DFT results

With HSE06 hybrid DFT, we obtain for normal Ge-Ge bond near the interface between Ge(001) and GeO2 (1.1 Å into the Ge from interface 1, total charge 0, reaction: Ge-Ge + H2O → Ge-OH + H-Ge) (remark: one path at one site in one model; not checked against measurements) an Ea,fwd of 2.74 eV, a reverse activation energy of 1.13 eV and a ΔE = E_final − E_initial of 1.61 eV.
Calculations on a Si dangling bond (backed by two O and one Si) near the interface of SiO2 on Si0.75Ge0.25(110) strained to Si (1.4 Å into the amorphous SiO2 from interface 1, total charge 0, reaction: Si• + HCl → Si-Cl + H) with RPBE (remark: one path at one site in one model; not checked against measurements) yield an Ea,fwd of 0.49 eV, a reverse activation energy of 0.34 eV and a ΔE = E_final − E_initial of 0.14 eV.
With HISS, we obtain for an O vacancy near the interface of SiO2 on Si(001) (model 2) (1.4 Å into the Si from interface 1, total charge 0, reaction: Si-Si + NH3 → Si-NH2 + H-Si) (remark: one path at one site in one model; the bonds that change differ from those named; may include a change elsewhere in the stack; not checked against measurements) an Ea,fwd of 1.39 eV, a reverse activation energy of 0.95 eV and a ΔE = E_final − E_initial of 0.44 eV.
Calculations on a near-interface C dangling bond with three Si neighbours in SiO2 on the polar 4H-SiC surfaces (0.8 Å into the 4H-SiC from interface 2, the C face, (000-1), of 4H-SiC against SiO2, total charge 0, reaction: C-F + H2O → C-OH + HF) with RPBE (remark: one path at one site in one model; an end point may not be fully relaxed; the reactants have a lower arrangement; not checked against measurements) yield an Ea,fwd of 4.10 eV and a ΔE = E_final − E_initial of -0.06 eV.